DFT results

We ran DFT-r2SCAN on HfTi$_5$N$_6$ [C2/m] and found that its ε$_1$ at 633 nm is -9.4 and its imaginary part of the dielectric function at 633 nm is 2.4.
When Li2RhSi2 [R-3m] is calculated with DFT-r2SCAN, the ε$_1$ at 633 nm is 5.0 and the imaginary part of the dielectric function at 633 nm is 13.